crystal & space group & case & method & remark & result \\
\hline
α-cristobalite SiO2(101) with 4.9 single silanols per nm² & - & reaction O-InMe(dmp)* + H2O → O-In(OH)(dmp)* + CH4 (co-reactant's ligand exchange; following O-H* + InMe2(dmp) → O-InMe(dmp)* + CH4; the grafted In is bonded to one O of the surface; dmp = 3-dimethylaminopropyl), 1.63 nm² cell & r2SCAN+rVV10 & - & saddle-point distance R(In···O) of the bond formed in the reaction 2.28 angstrom; saddle-point distance R(H···O) of the bond formed in the reaction 1.54 angstrom; saddle-point distance R(H···C) of the bond formed in the reaction 1.35 angstrom; interatomic O-H distance at the TS for the shorter of two bonds that break 1.01 angstrom; interatomic O-H distance at the TS for the longer of two bonds that break 1.31 angstrom; saddle-point distance R(In···C) of the bond broken in the reaction 2.37 angstrom \\
the reaction MoH2Cp2* → MoH2(Cp)* + (Cp)* on Mo(110) precovered with 6.8 O per nm² & - & 1.75 nm² cell & harmonic transition-state theory on RPBE//rev-vdW-DF2 & may be too fast, as any rise to the separated fragments isn't counted & log10(reaction probability per collision from the gas) at 300 °C, site blocking by the layer ignored 0.0 \\
Cl substituting for Al at the coincidence interface of Al3Sc(111) with N-terminated wurtzite AlN(000-1) & - & one solute atom per 1.16 nm², matched at 4:13 surface cells, rotated by 13.9°, AlN strained by 3.2% and 3.2% & RPBE & the same calculation in r2SCAN missed its lab check; an idealized interface, with no sites tried inside the AlN; the conductor would break within itself first; the fracture surfaces are metastable & free-surface minus interface segregation energy per solute atom (Rice-Wang, negative = embrittling), with the solute on the Al3Sc fracture surface -2.22 eV \\
an O vacancy with 2 N in place of 2 O beside it near the interface of monoclinic HfO2(001) on amorphous SiO2 & - & 0.7 Å into the monoclinic HfO2 from interface 1 & HISS & one site in one model; a metastable level in HSE06; involves a charge at which two N have bonded as N2 or its anion; the defect moves or rebonds away from this site; a nearby site is lower; a lower state of another sort isn't counted; the same calculation in HSE06 missed its lab check & thermodynamic transition level ε(+4/+3) referenced to the valence band maximum of monoclinic HfO2 2.00 eV \\
F-covered bixbyite Y2O3(111) with 9.3 F atoms per nm² & - & etch step HF(g) → F (on 1 Y) + H (on 1 O) (HF splitting its H-F bond, starting over Y and O), surface unit cell of 1.94 nm² & r2SCAN+rVV10 & not checked against measurements; the surface has many forms, and lower ones may exist & E_ads before reaction (negative = bound) -0.77 eV; E(product) − E(separated reactants) -1.63 eV \\
Ru & Fm-3m & shear plane (111), shear direction [11-2], constant isotropic confining pressure 4 GPa, all other stresses relaxed, stress and strain zeroed after pressurization & DFT-PBEsol & past the first instability in r2SCAN & true shear stress at a shear strain of 10.5% 16.6 GPa; true shear stress at a shear strain of 14% 21.0 GPa; true shear stress at a shear strain of 17.5% 24.1 GPa; true shear stress at a shear strain of 21% 25.3 GPa; true shear stress at a shear strain of 24.5% 24.5 GPa \\
(001)Si/Si4O5N2 structure & - & O atom (bonded to 2 Si at 1.63 to 1.64 Å with an angle of 130°; 0.2 Å from the defect's centre; 3.2 Å into the amorphous Si4O5N2 from the interface) at an N vacancy (charge 0; spin moment 1 μB; 3.0 Å into the amorphous Si4O5N2 from the interface) in a stack & PBEsol ΔSCF on HSE06 geometries & atoms' shifts narrowly missed their lab check; one small model of the interface; atoms move off their sites & initial-state contribution to the O 1s core-level shift relative to the mean line position inside defect-free amorphous Si4O5N2 -0.31 eV; final-state contribution to the O 1s core-level shift relative to the mean line inside defect-free amorphous Si4O5N2 -0.30 eV \\
corundum (Al2O3) & - & Zn–H complex (Zn_Al–H_i), charge +2, spin 1, about C1 symmetry, nucleus: O with 3 Al at 1.88 to 2.00 Å, 2.72 Å from the atom with the most spin & r2SCAN on HSE06 geometries & in a test radical the isotropic part was over 25% off the all-electron value & a_iso(¹⁷O) -44.7 MHz; anisotropic part b of the ¹⁷O hyperfine interaction (A∥ = a_iso + 2b) -53.4 MHz \\
gas-phase dissociative electron attachment e⁻ + Zr(tBu)(OMe)3 → Zr(tBu)(OMe)2⁻ + OCH3 & - & - & B2GP-PLYP-D3(BJ)//ωB97X-D3(BJ) & not checked against measurements & thermochemical reaction threshold ΔE(0 K) 4.87 eV \\
bare Cu(100) substrate & - & ordered monolayer of the carboxylic acid C7HF5O2 (R-COOH → RCOO* + ½ H2, R = pentafluorophenyl) & BEEF-vdW on rev-vdW-DF2 geometries & not checked against measurements; a small difference, which magnifies errors & differential reaction energy per molecule from 2.63 to 3.16 molecules/nm² (negative = favorable) -1.2 eV; differential reaction energy per molecule from 3.16 to 3.94 molecules/nm² (negative = favorable) -1.5 eV \\
reaction Cu(Cp)* → Cu(cyclo[CCHCHCHCH])* + H* on Al/Cu-terminated η2-CuAl(001) (axes b < c < a) & - & - & optB88-vdW//rev-vdW-DF2 & this method puts whole depositions too far uphill & reaction energy at infinite separation of the adsorbed species 0.06 eV \\
a-InGaZnO (In:Ga:Zn = 2:3:1) & - & H atom (neighbours Ga at 1.64 Å (which has 3 O), In at 2.11 Å (5 O); nearest O at 2.74 and 2.84 Å) at an O vacancy holding two H (charge +2; as one H on metal and a hydroxyl; the missing O was bonded to 1 In and 2 Ga; nearest metals Ga at 1.9 Å, In at 2.1 Å, Ga at 2.5 Å, In at 3.1 Å and Ga at 3.5 Å) & LAK on r2SCAN geometries & such values missed their lab check, which had only other elements; a learned potential made the glass & electric quadrupole coupling constant C_Q of the ²H nucleus 0.073 MHz; electric field gradient asymmetry parameter 0.11 \\
Si substituting for Hf at the 180° domain wall on (010) in ferroelectric orthorhombic (Pca2_1) Hf0.5Zr0.5O2 & - & with the tetragonal pattern reversed and the polar layers in register, which is locally Pbca, cations ordered in planes that alternate along c, at +1% biaxial strain across the polar axis, charge 0, defect at (0, 0, 0) of the non-polar parent's cell, one defect per 53 Å² of wall, wall moving with oxygen crossing the cation plane & r2SCAN on r2SCAN+rVV10 geometries & not checked against measurements; a lower path may be missing & activation energy for the domain wall to step through the defect (easier direction) 0.726 eV; activation energy of the single wall step that crosses the defect, taken in the harder direction 1.028 eV; overall activation energy for the domain wall to cross the defect, easier direction 1.373 eV; overall energy barrier for the domain wall to pass the defect, harder direction 1.374 eV \\
Si2N2O & - & recoiling O atom, sinoite structure, axes c < b < a, bonded to 2 Si, 200-atom cell at 0 K, kicked along [-0.39 1 -0.21], 48° from pointing at a bonded neighbour, on a line that passes 0.6 Å from the N atom 2.6 Å ahead, one trajectory after a recoil of 22.6 eV & DFT-r2SCAN & not checked against measurements & trajectory's peak potential energy above that of the defect-free crystal 18.28 eV \\
a-InGaZnO (In:Ga:Zn = 5:1:3) & - & O atom (bonded to 1 In, 1 Ga and 2 Zn; 3.00 Å from the defect) at an O vacancy holding one H (charge -1; as H on metal; the missing O was bonded to 3 In and 1 Zn; nearest metals In at 1.6 Å, In at 2.0 Å, Zn at 2.1 Å, In at 2.7 Å and In at 3.4 Å) & DFT-r2SCAN & not checked against measurements; a learned potential made the glass; it may ionize in a larger cell; metals trap two of the electrons, and in HSE06 such forms are almost never as stable as charge +1; without the cell's charged background, about 0.2 eV higher per unit of positive charge; with the core hole its sign may differ & initial-state O 1s binding energy relative to the average for oxygen in the defect-free film -0.18 eV; initial-state O 1s core-level binding energy shift relative to the same atom in the defect-free structure -0.09 eV \\
a-In-Ga-O (cation ratio In:Ga = 1:2) & - & O atom (of a hydroxyl; neighbours Ga at 1.85 Å (which has 4 O), In at 2.25 Å (4 O); H at 0.973 Å; 0.97 Å from the defect) at interstitial H (charge -1; as a hydroxyl; nearest metals Ga at 2.5 Å, Ga at 2.6 Å, In at 2.7 Å, In at 3.2 Å and Ga at 3.2 Å) & r2SCAN ΔSCF & a learned potential made the glass; metals trap two of the electrons, and in HSE06 such forms are almost never as stable as charge +1; without the cell's charged background, about 0.2 eV higher per unit of positive charge & ΔEB(O 1s) with respect to the pristine-film O average 0.94 eV \\
aluminum nitride AlN & - & Li–S complex (Li_Al–S_N), charge +2, spin 3/2, about C3v symmetry, nucleus: N with 4 Al at 1.85 to 1.90 Å, 2.95 Å from the atom with the most spin, mean of 6 alike & r2SCAN on HSE06 geometries & the ground state is unsure & quadrupolar coupling constant CQ for nitrogen-14 -0.07 MHz; integrated spin magnetization in the atom's Voronoi volume 0.022 electrons \\
initially bare TiN(100), then modified (N replaced by 2 O: 1.4 per nm²) & - & recoil ejection of TiO from the surface, kick along the outward normal to the group TiO as a whole with ligands that it shared with its neighbours, which has 4 Ti-N and 4 O-Ti bonds to the surface and whose Ti lies 2.24 Å below the highest atom, 0.71 nm² cell at 0 K, one trajectory after a recoil of 12.45 eV & r2SCAN molecular dynamics & - & maximum slab-atom displacement d_max as the TiO clears the surface 1.10 angstrom \\
β-Si3N4 & P6_3/m & Al–C complex (Al_Si–C_Si), M_tot = 1 μ_B at q = -2, M_tot = 0 μ_B at q = -3 & HISS & the pair isn't bound at some charges & ΔQ (-2/-3) 2.37 amu^½ Å; max. atomic displacement, -2/-3 0.40 angstrom \\
B1 N1 & - & primary B recoil, hexagonal BN structure, bonded to 3 N, 192-atom cell at 0 K, at r2SCAN+rVV10's lattice, kicked about 3° off [11-20], 33° from pointing at a bonded neighbour, on a line that passes 0.1 Å from the B atom 2.5 Å ahead & r2SCAN molecular dynamics & - & maximum PKA displacement at a recoil energy of 88.7 eV 2.30 angstrom \\
Si(111), with one H on each top Si atom & - & etch step (*Si)GeH2(OH) + HF(g) + H2O(g) → *SiH + GeH2F(OH)(g) + H2O(g) (HF breaking the last Ge-Si back bond, with H2O as the proton's relay), 1.15 nm² cell & RPBE//r2SCAN+rVV10 & not checked against measurements; the reference surface relaxed to a lower form & total adsorption energy of the two co-adsorbed reactants (negative for exothermic adsorption) -0.50 eV; energy of reaction for infinitely separated reactants and products -0.48 eV; adsorbed product complex energy with respect to the isolated reactants -0.39 eV; total desorption energy of the two gaseous products -0.09 eV \\
SiC & P63mc & cleavage on the (10-14) plane, 4H polytype, cut between atomic planes 0.16 Å apart, with Si outermost on one side and C on the other & HSE06 on r2SCAN geometries & not checked against measurements; may be of another magnetic state; may depend on the slab's thickness & relaxed W_sep (1×1 cell, total for the two surfaces) 6.75 J/m^2 \\
pyridine⁺/Pt(CO)2⁻ ion-pair formation from gas-phase Pt(CO)2(py) by electron impact, e⁻ + Pt(CO)2(py) → Pt(CO)2⁻ + pyridine⁺ + e⁻ & - & py: pyridine & B2GP-PLYP-D3(BJ)//ωB97X-D3(BJ) & not checked against measurements & thermochemical reaction threshold ΔE(0 K) 8.97 eV \\
wurtzite BeO & P6_3mc & Fe substitutional on Be (Fe_Be), under the most favourable growth conditions for the dopant, Δμ_Fe = 0 eV and Δμ_Be = -3.06 eV relative to the elemental phases & r2SCAN with HSE06 band edges & an unsure finite-size correction; not checked against measurements & defect formation energy at the valence band maximum (q = -3) 26.60 eV; defect formation energy at the valence band maximum (q = -4) 36.54 eV \\